Calculated properties

r2SCAN+D3(BJ) predicts that AgS2TaO7 [Cmcm, no. 63] (remark: doubtful) has an effective mass of electrons of 2.10 m_e.
DFT (PBEsol) predicts that AgCs5As2 [R-3m, no. 166] has an effective mass of electrons of 0.20 m_e.
SCAN+rVV10 gives C22H32Te4 [P-1, no. 2] an effective mass of electrons of 2.36 m_e.
rev-vdW-DF2 gives PoSbBr [P3m1, no. 156] (remark: doubtful: the gap is so narrow that the bands may be inverted) an effective mass of electrons of 0.08 m_e.
DFT-LDA predicts that C5H7Br2N5 [Pnma] (on the lattice of C5H7Cl2N5) has an effective mass of electrons of 2.18 m_e.
TASK predicts that Sc2Sr3O5Te [P4/mmm, no. 123] (remark: doubtful) has an effective mass of electrons of 0.66 m_e.
PBEsol+D4 predicts that CsHS [P21/m, no. 11] has an effective mass of electrons of 0.40 m_e.
r2SCAN+rVV10 predicts that SnPS3 [R-3, no. 148] has an effective mass of electrons of 0.94 m_e.
DFT (r2SCAN) predicts that Pb2AcNaS4 [Cmme, no. 67] (remark: doubtful) has an effective mass of electrons of 0.25 m_e.
DFT (PBEsol) predicts that AlGaIn5P7 [R3m, no. 160] (-1.2% biaxial strain in the (0001) plane) has an effective mass of electrons of 0.09 m_e.
r2SCAN+rVV10 predicts that Mn2GeCl6 [C2/m, no. 12] (on the lattice of Mn2GeBr6) (remark: doubtful) has an effective mass of electrons of 1.30 m_e.
rev-vdW-DF2 predicts that WS2 [P-6m2, no. 187] has an effective mass of electrons of 0.63 m_e.
hybrid DFT (HSE06) gives Bi2LaLi2Na [P-3m1, no. 164] an effective mass of electrons of 0.37 m_e.
N12 predicts that tetragonal SrSnO3 [I4/mcm] (+3% biaxial strain in the (001) plane, other dimensions held) has an effective mass of electrons of 0.29 m_e.
EV93 gives HgPb5Se3Te3 [P3m1, no. 156] an effective mass of electrons of 0.22 m_e.
r2SCAN-L predicts that Ba4N2BrI [R-3m] has an effective mass of electrons of 0.60 m_e.